First-principles data

When InScN2 (P3m1) is calculated with LAK (remark: doubtful), the orientationally averaged effective hole mass (harmonic average) is 1.320 m₀.
When InScO3 (P3m1) (-1.2% biaxial strain in the (11-20) plane) is calculated with r2SCAN (remark: doubtful), the orientationally averaged effective hole mass (harmonic average) is 1.291 m₀.
When Mo4SeTe7 (Pm, #6) (under biaxial strain of +1.5% in the (001) plane) is calculated with GLLB-SC, the orientationally averaged effective hole mass (harmonic average) is 1.790 m₀.
We ran PBE+D3(BJ) on ZnCdSi2O6 (R3, #146) (remark: doubtful) and found that its orientationally averaged effective hole mass (harmonic average) is 2.132 m₀.
When Ag4NaBr5 (C2/m, #12) (under biaxial strain of +2.4% in the (001) plane) is calculated with GFN1-xTB (tight binding) (remark: doubtful), the orientationally averaged effective hole mass (harmonic average) is 1.006 m₀.
We ran LAK on NbYO4 (Cmmm, #65) (at p = 3 GPa) and found that its orientationally averaged effective hole mass (harmonic average) is 2.242 m₀.
We ran optB88-vdW on elpasolite InNaCs2Cl6 (under biaxial strain of -0.8% in the (001) plane) (remark: doubtful) and found that its orientationally averaged effective hole mass (harmonic average) is 1.594 m₀.
We ran LDA on Pb3ZrTi2O9 (Pmm2) (+3% biaxial strain in the (100) plane, other dimensions held) (remark: doubtful) and found that its orientationally averaged effective hole mass (harmonic average) is 0.533 m₀.
When Ta2O5 (Cmmm, #65) (+1% biaxial strain parallel to (100), zero out-of-plane strain) is calculated with r2SCAN+rVV10, the orientationally averaged effective hole mass (harmonic average) is 2.158 m₀, the strain energy E_s is 4.808 meV/atom and the mean in-plane stress σ_∥ (positive = tensile) is 5.891 GPa.
When Sc2InGaO6 (Cm) is calculated with r2SCAN (remark: doubtful), the orientationally averaged effective hole mass (harmonic average) is 1.640 m₀.
We ran PBE+D3(BJ) on MoW2S5Se (Cm, #8) (ε_[010] = +1%, uniaxial) and found that its orientationally averaged effective hole mass (harmonic average) is 0.663 m₀, its strain energy E_s is 1.136 meV/atom and its applied uniaxial stress (σ > 0 for tension) is 2.124 GPa.
When Zr3GeO8 (Pmmm, #47) (ε_[010] = +2%, uniaxial) is calculated with PBE, the orientationally averaged effective hole mass (harmonic average) is 2.209 m₀, the strain energy E_s is 4.502 meV/atom and the applied uniaxial stress (σ > 0 for tension) is 6.085 GPa.
When cubic perovskite ZnRbF3 (under biaxial strain of -1% in the (110) plane) is calculated with PBEsol (remark: doubtful), the orientationally averaged effective hole mass (harmonic average) is 1.087 m₀.
We ran LDA on cubic perovskite CaCsF3 (under biaxial strain of +1% in the (001) plane) (remark: doubtful) and found that its orientationally averaged effective hole mass (harmonic average) is 3.528 m₀.
We ran GLLB-SC on Zn2SnMgO4 (P-42m, #111) (at p = 12 GPa) (remark: doubtful) and found that its orientationally averaged effective hole mass (harmonic average) is 1.538 m₀.
When GeBi3SbTe7 (P3m1, #156) is calculated with GLLB-SC, the orientationally averaged effective hole mass (harmonic average) is 0.101 m₀.